Simulation summary

Formula	Method	Result
ZrPtGe (001) (Pnma) grown on InN (10-10) (P6_3mc)	r2SCAN+rVV10	shortest distance across 1.97 Å; interface dipole 0.01 eV
TaPt2 on ZnO(000-1)	r2SCAN	interface energy 1.12 J/m²